Calculated properties

* V_Si + 4 H near the SiO$_2$/Si(001) interface (model 2), depth in Si = 2.7 Å, relative to interface 1: HSE (remark: one site in one model; includes a wider rearrangement of the stack; not checked against measurements) ΔE$_{pass}$ (molecular H$_2$ reference, E$_F$ at Si midgap, negative if exothermic) -1.76 eV
* complex of one oxygen vacancy and 2 hydrogen atoms near the m-HfO$_2$(001)/a-SiO$_2$ interface, 6.2 Å into the a-SiO$_2$ from interface 1: r²SCAN (remark: one site in one model; not checked against measurements) passivation reaction energy (negative if exothermic) exchanging atoms with H2 molecules (Fermi level at mid-gap of monoclinic HfO2) -0.50 eV
* complex of one oxygen vacancy and 2 hydrogen atoms near the interface of orthorhombic-phase Hf$_{0.5}$Zr$_{0.5}$O$_2$(100) on amorphous SiO$_2$, 1.9 Å into the a-SiO$_2$ from interface 1: r²SCAN (remark: one site in one model; the passivant doesn't stay bonded at the defect; not checked against measurements) passivation reaction energy (negative if exothermic) exchanging atoms with H$_2$ molecules, Fermi level at mid-gap of orthorhombic Hf$_{0.5}$Zr$_{0.5}$O$_2$ -1.01 eV
* nitrogen substituting for carbon with added hydrogen close to the interface of SiO$_2$ with the (0001) and (000-1) faces of 4H-SiC, at a depth of 3.9 Å in 4H-SiC, measured from interface 1 between its Si face (0001) and SiO$_2$: HISS (remark: one site in one model; the passivant doesn't stay bonded at the defect; not checked against measurements) passivation energy E$_{pass}$ vs. H$_2$ molecules at E$_F$ = E$_v$ + E$_g$/2 of 4H-SiC (exothermic if negative) 1.78 eV
* substitutional N on the Si site with added H near the Si$_4$O$_5$N$_2$/Si(001) interface, depth in Si = 7.3 Å, relative to interface 1: HISS (remark: one site in one model; the passivant doesn't stay bonded at the defect; not checked against measurements) ΔE$_{pass}$ (molecular H$_2$ reference, E$_F$ at Si midgap, negative if exothermic) -0.68 eV
* •N≡Ga3 dangling bond with an added H, near the interface of Si$_3$N$_4$ on GaN(1$\bar{1}$00), depth in GaN = 0.8 Å, relative to interface 1: HSE (remark: one site in one model; a lower structure may be missing; not checked against measurements) passivation energy referenced to molecular H$_2$ (negative = exothermic, E$_F$ at mid-gap of GaN) -2.50 eV
* defect complex of an oxygen vacancy and an added hydrogen atom near the a-La$_2$O$_3$/a-HfO$_2$ heterointerface, 0.5 Å into the a-HfO$_2$ from interface 1: HSE (remark: one site in one model; a lower structure may be missing; the passivant doesn't stay bonded at the defect; includes a wider rearrangement of the stack; not checked against measurements) reaction energy of passivation with H$_2$ as the atomic reservoir, E$_F$ at midgap of amorphous La$_2$O$_3$ (negative if exothermic) -0.69 eV
* F on N's site with added H near the interface of Al2O3 on GaN(0001), depth 6.2 Å in the GaN, Ga-polar (0001) face against Al$_2$O$_3$, interface 1: r²SCAN (remark: one site in one model; not checked against measurements) passivation energy referenced to molecular H$_2$ (negative = exothermic, E$_F$ at mid-gap of GaN) 0.70 eV